DFT results

We ran r2SCAN-D4//ωB97X-D3(BJ) on the gas-phase reaction MoCp2 + cyclo[NHSiH2NHSiH2] → MoH(cyclo[NSiH2NHSiH2])Cp2 (second reactant: a molecular model of a silazane ring of two Si; surface modeled: silicon nitride) (remark: not checked against measurements; a structure keeps a stray imaginary mode) and found that its ΔH‡(298 K) relative to separated reactants on the singlet surface is 21.4 kJ mol⁻¹.

We ran r2SCAN + T-matrix and Boltzmann transport on As on the Zn site in zinc-blende ZnTe (N_defect = 1e20 cm^-3, charge state +1, free-carrier scattering omitted) (remark: this method missed its lab check on dopants that give free carriers) and found that its lattice thermal conductivity at 300 K with defect scattering from the mass difference only is 18.0 W/m·K.

We ran PBEsol + non-self-consistent spin-orbit coupling on rescaled r2SCAN geometries on a free-standing 0.94 nm diameter [100] nanowire of PtAl2 (Fm-3m) (24 atoms per repeat, as Al16Pt8, 300 K, current along the wire) (remark: not checked against measurements) and found that its ballistic Landauer conductance at μ − EF = -0.2 eV is 3.01 G₀, its ballistic Landauer conductance at μ − EF = -0.1 eV is 3.19 G₀, its ballistic Landauer conductance at μ − EF = +0.1 eV is 4.94 G₀ and its ballistic Landauer conductance at μ − EF = +0.2 eV is 3.19 G₀.

We ran HSE06-D3(BJ)//r2SCAN+rVV10 on the etch step (*P)2(*PH)InBr → the surface without it + InBr(g) (InBr leaving; once the site has reacted with 1 HBr) on clean (110) surface of InP (in-plane supercell area: 1.47 nm2) (remark: not checked against measurements) and found that its reaction energy to the separated products is 3.28 eV.

When a single Au adatom at a B step (with a triangular microfacet) of Co(0001) is calculated with RPBE, the energy change on moving from the terrace to the foot of the step is -0.347 eV.

When a Zn atom (bonded to 4 O; 3.43 Å from the defect) at interstitial H (charge -1; as a hydroxyl; nearest metals Zn at 2.5 Å, In at 2.7 Å, In at 2.9 Å, In at 2.9 Å and In at 3.1 Å) in a-InZnO (In:Zn = 5:1) is calculated with r2SCAN (remark: not checked against measurements; a learned potential made the glass; it may ionize in a larger cell; metals trap two of the electrons, and in HSE06 such forms are almost never as stable as charge +1; includes a lasting rearrangement of the glass; without the cell's charged background, about 0.2 eV higher per unit of positive charge; with the core hole its sign may differ), the initial-state ΔBE(Zn 1s) vs. the Zn mean in the defect-free film is -0.05 eV and the initial-state chemical shift of the Zn 1s XPS binding energy from the same atom's defect-free value is 0.19 eV.

When Mg-Ge codoped zincblende GaN with 12.5% and 12.5% of the cations replaced, respectively (zero external stress, random alloy modelled by one Ga₃₆Mg₆Ge₆N₄₈ SQS) is calculated with LDA (remark: not checked against measurements), the energy difference from the wurtzite phase, E − E_wurtzite is -12.8 meV per formula unit.

When an In atom (neighbours O at 2.08, 2.09, 2.17, 2.26, 2.28 and 2.28 Å; nearest metal Zn at 3.01 Å; 2.67 Å from the defect) at interstitial H (charge +1; as a hydroxyl; nearest metals Zn at 2.4 Å, Zn at 2.5 Å, In at 2.6 Å, In at 2.7 Å and In at 2.7 Å) in a-InZnO (In:Zn = 1:3) is calculated with r2SCAN (remark: such values missed their lab check, which had only other elements; a learned potential made the glass), the C_Q (e²qQ/h) of ¹¹⁵In is -226 MHz and the electric-field-gradient (EFG) asymmetry η is 0.31.

When polar orthorhombic (Pca21) Hf₀.₅Zr₀.₅O₂ with Er on 6.25% of the cation sites and compensating vacancies on 1.56% of the O sites (-2% biaxial strain relative to the polar phase's (111) plane, lowest-energy orientation for this phase, one Hf₁₅Zr₁₅Er₂O₆₃ SQS cell) is calculated with r2SCAN+rVV10, the V/N_cation is 33.13 Å3 and the mean biaxial stress (tension positive) is -7.8 GPa.

We ran r2SCAN+rVV10 on the reaction Si-O + NH3 → Si-NH2 + H-O of one molecule with one Si-O bond in amorphous SiOₓ with x = 1.5 (modelled as Si44O66) (at one 1.63 Å bond picked for a low transition state, with the attacked Si bonded to 3 O and 1 Si, and the leaving O to 2 Si at an angle of 157° to the bond) (remark: barely checked against measurements; the glass is a bond-switching model; probably about 0.2 eV too low, to judge by coupled cluster on molecules; the highest of 2 saddles; a higher saddle may lie on the way) and found that its ΔE‡ (relative to the separated gas molecule and glass) is 0.84 eV and its activation energy relative to the molecule's lowest-energy state next to the bond is 1.24 eV.

We ran PBEsol on the band of the bend of CH bonded to two C and Ru (mixed with the wag of CH2 bonded to two C; the 2nd highest in wavenumber of 7 such; one mode per cell) at the reacting site after the step Ru(chd)(CO)3 → Ru(chd)(CO)2* + CO (chd = 1,3-cyclohexadiene) on β-Si₃N₄(0001) with 6.0 NH₂/nm² and 6.0 NH/nm² (slab model with a cell area of 1.5 nm²) (remark: not checked against measurements; the product may have lower forms) and found that its IR intensity per cell from the dynamic dipole normal to the surface is 0.0 km/mol.

When the reaction HfH* + 3 F* → Hf vacancy + HfHF3(g) at a top Hf atom (originally bonded to 6 F) on HfF₄ surface with (-111) orientation (in-plane supercell area: 1.78 nm2) is calculated with HSE06-D3(BJ)//r2SCAN+rVV10 (remark: not checked against measurements), the energy change on desorption of the etch product is 2.91 eV.

When the reaction Rh(EtCp)(cod)* → Rh(cyclo[CH2CH2CHCHCH2CHCHCH])(EtCp)* + H* on Rh(211) precovered with 7.9 O per nm² (1.78 nm² cell, cod: 1,5-cyclooctadiene) is calculated with harmonic transition-state theory on RPBE//rev-vdW-DF2 (remark: the layer rearranges into a higher form than its reference, and a lower one may exist; may be too fast, as any rise to the separated fragments isn't counted; the reactant is unbound in this method, so this means little), the decadic logarithm of the forward rate coefficient in s⁻¹ at 200 °C is -14.1, the decadic logarithm of the forward rate coefficient in s⁻¹ at 300 °C is -9.6 and the decadic logarithm of the forward rate coefficient in s⁻¹ at 400 °C is -6.4.

We ran rev-vdW-DF2 on Nb substituting for one Co atom in the top layer of Co/Si-terminated CoSi₂(110) and found that its h_Nb above the clean-surface top atomic plane is 0.31 Å, its off-centre displacement of the niobium atom is 0.66 Å, its minimum Nb–Si interatomic distance is 2.52 Å, its atoms-in-molecules (AIM) charge of niobium is 0.74 e and its largest host-lattice atomic displacement u_max is 1.00 Å.

When Sn migration by the vacancy mechanism in RuTi (Pm-3m) (on Ru's site, paired with a vacancy of Ru) is calculated with RPBE on r2SCAN geometries (remark: not checked against measurements; a structure wasn't relaxed in its final electronic state), the binding energy of the solute–vacancy pair (positive values mean binding) is 0.10 eV.

We ran LAK on r2SCAN geometries on an H atom (neighbours Ga at 1.69 Å (which has 3 O), Ga at 1.78 Å (4 O), Ga at 2.10 Å (3 O); nearest O at 2.46 and 2.48 Å) at an O vacancy holding one H (charge 0; as H on metal; the missing O was bonded to 3 Ga; nearest metals Ga at 1.6 Å, Ga at 1.7 Å, Ga at 2.3 Å, Ga at 3.3 Å and Ga at 3.4 Å) in a-GaZnO (Ga:Zn = 5:1) (remark: a learned potential made the glass; this form is never the stable one in HSE06) and found that its Ns↑ − Ns↓ in the atom's PAW sphere is 0.066 electrons.

When an H atom (neighbours Ga at 1.67 Å (which has 3 O), Zn at 1.75 Å (3 O); nearest O at 2.79 and 2.94 Å) at an O vacancy holding one H (charge 0; as H on metal; the missing O was bonded to 2 Ga and 1 Zn; nearest metals Ga at 2.0 Å, Zn at 2.0 Å, Ga at 2.1 Å, Ga at 3.4 Å and Zn at 3.9 Å) in amorphous InGaZnO_x (In/Ga/Zn molar ratio 1/3/2) is calculated with HSE06 on r2SCAN geometries (remark: a learned potential made the glass; this form is never the stable one in HSE06), the Ns↑ − Ns↓ in the atom's PAW sphere is 0.011 electrons.

When an O vacancy with added F near the interface of Al2SiO5 on GaN(0001) (1.1 Å into the amorphous Al2SiO5 from interface 2, the N face, (000-1), of GaN against Al2SiO5) is calculated with r2SCAN (remark: one site in one model; a lower structure may be missing; not checked against measurements), the F binding energy Eb (free-atom reference, EF at the GaN VBM, positive = bound) is 4.44 eV and the BE w.r.t. free F atom (positive = bound, midgap EF in GaN) is 5.62 eV.

When Nb on Mg's site in Mg3CdTe4 (P-43m) (an ordered alloy) is calculated with r2SCAN+rVV10 with HSE06 band edges (remark: spin-orbit coupling matters here, and is left out; less sure for a partly filled d or f shell; the host's gap may be too narrow), the (2+/+) double donor level above the valence band is 0.40 eV, the (2+/+) double donor level below the conduction band is 2.35 eV, the (+/0) donor level above the valence band is 1.98 eV and the (+/0) donor level below the conduction band is 0.78 eV.

We ran RPBE//rev-vdW-DF2 on the reaction TaH3(NH3)Cp2* → TaH3Cp2* + NH3* on N-terminated ε-TaN(10-11) (remark: an adsorbate's ring lies on the surface, and has nearly left its metal) and found that its energy barrier for the surface reaction from the adsorbed initial state is 0.60 eV.

When the reaction NH2N(CH3)2(g) → NH2* + N(CH3)2* (dissociative adsorption; NH2 goes to the Ga rest atom and N(CH3)2 to the Ga adatom) at an adatom and the nearest rest atom (bare Ga and bare Ga) on bare GaN(0001)-2×2 surface with Ga adatoms (1.05 nm² simulation cell) is calculated with r2SCAN+rVV10 (remark: not checked against measurements), the ΔE_ads before reaction (negative if bound) is -1.63 eV and the ΔE_rxn from the separated reactants to the product is -3.58 eV.

We ran RPBE//r2SCAN+rVV10 on the reaction Ga(HCOO)* + 2 F* → Ga vacancy + GaF2(HCOO)(g) at a top Ga atom (originally bonded to 5 F) on amorphous GaF3 (1.39 nm² cell) (remark: not checked against measurements; one site of one small amorphous model) and found that its energy change on desorption of the etch product is 1.24 eV.

We ran B3LYP-D4/C-PCM with no outer waters on the aqueous species Cr(C₃H₄N₂)₂(H₂O)₄³⁺ (octahedral, quartet, ligand bound by 2 ring N, protonated at ring N ×2; ligand, in any protonation state: imidazole) and found that its maximum harmonic frequency ω_max is 3795 1/cm.

We ran rev-vdW-DF2 on AlH(CH3) adsorbed on Al/Rh-terminated RhAl(110) precovered with 5.9 Cl per nm² (1.01 nm² cell) (remark: this method missed its lab check on clean surfaces) and found that its reaction energy for formation from Al(s) and CH₄(g) is -1.38 eV.

We ran r2SCAN on the fcc Cu Σ5(210)[001] symmetric tilt grain boundary with substitutional Al (one Al atom per 0.14 nm² of GB area, tension normal to the GB at 0 K, lateral lattice parameters fixed, 30-site bicrystal, minimum width 3.6 Å, GB spacing 12 Å, strain relative to the length of the clean bicrystal) and found that its distance between the Al-Cu neighbours that the load stretches most (at 0% strain) is 2.69 Å and its maximum void radius under 0% tensile strain, atomic radii not subtracted is 2.0 Å.

When the first transition state in the aqueous cleavage of the Ge-Ge bond of Ge(OH)F2-GeH3 (a cluster model of germanium) by F⁻ (3 further explicit waters, etchant at 1 mol/L, associative path; at this point: Ge-F forms and Ge-O forms) is calculated with ωB97M-V/SMD//B3LYP-D4, the WBI(Ge–Ge_leaving) is 0.91, the net atomic charge of the germanium centre from intrinsic atomic orbitals is 1.42 e and the IAO-derived partial atomic charge on the Ge being displaced is 0.24 e.

When a N-on-B antisite in zinc-blende BN (charge -1, spin 1/2, about Cs symmetry, nucleus: B with 4 N at 1.54 to 1.56 Å, 4.23 Å from the atom with the most spin, mean of 2 alike) is calculated with HSE06 (remark: in a test radical the isotropic part was over 25% off the all-electron value), the boron-11 hyperfine tensor eigenvalue closest to zero is 1.88 MHz, the ¹¹B principal hyperfine component A2 (intermediate in magnitude) is 2.52 MHz, the largest-magnitude principal value of the ¹¹B hyperfine tensor is 5.09 MHz and the core-polarization correction to the ¹¹B Fermi-contact hyperfine coupling is -0.13 MHz.

We ran RPBE//rev-vdW-DF2 on the elementary step HCHO* → CH₂* + O* on the Al/Cu-terminated η2-CuAl(001) surface, with cell axes ordered b < c < a (remark: not checked against measurements) and found that its ΔE_rxn (species adsorbed separately) is -0.71 eV.

We ran r2SCAN on Mo migration by the vacancy mechanism in HfC (Fm-3m) (on Hf's site, paired with a vacancy of Hf) and found that its molybdenum Bader net charge in the minimum-energy state is 1.41 e, its m_Mo, lowest-energy state is 0 μB, its ground-state relaxation volume is -2.5 Å3 and its d_min(Mo-C) in the lowest-energy configuration is 2.02 Å.

When interstitial hydrogen in amorphous tin zinc oxide (Sn:Zn = 1:1) (N = 155 atoms, sample 1) is calculated with HSE06 (relaxed in HSE06) + transition-state theory with r2SCAN prefactors (remark: a learned potential made the glass; the activation energy is too high, to judge by measurements on In-Ga-Zn oxides), the log₁₀(D / cm² s⁻¹) in charge state +1 at 100 °C is -19.7, the log₁₀(D / cm² s⁻¹) in charge state +1 at 200 °C is -15.7, the log₁₀(D / cm² s⁻¹) in charge state +1 at 300 °C is -13.1 and the log₁₀(D / cm² s⁻¹) in charge state +1 at 400 °C is -11.2.

When Ca on Ga's site next to Zr on Ga's site in β-Ga2O3 (C2/m) (charge +1, spin 1/2, on the Ga site with 6 O at a mean 2.00 Å and the Ga site with 6 O at a mean 2.00 Å, about C1 symmetry, nucleus: Ga with 6 O at 1.94 to 2.08 Å, 4.35 Å from the atom with the most spin) is calculated with HSE06 (remark: the isotropic part lacks core polarization), the smallest-magnitude principal value of the ⁶⁹Ga hyperfine tensor is -7.90 MHz, the intermediate-magnitude principal value of the ⁶⁹Ga hyperfine tensor is -10.1 MHz and the ⁶⁹Ga A-tensor eigenvalue of largest magnitude is -10.4 MHz.

We ran r2SCAN+rVV10 on a surface Si atom (bonded to 4 Ni and Si, and to N of the adsorbate; level with the adsorbate-free surface's top heavy atom) beside intact adsorbed SiH3(NMe2) on bare NiSi(010), in the setting Pnma, whose b is the shortest axis (coverage 0.89 per nm²) (remark: the thin slab distorts; the surface is metastable, as it has a lower form) and found that its distance from Si to its nearest bonded Ni neighbour is 2.30 Å, its largest bonded Si–Ni distance is 2.61 Å, its r(Si-Si) is 2.45 Å and its interatomic distance of the Si-N bond (substrate to adsorbate) is 1.95 Å.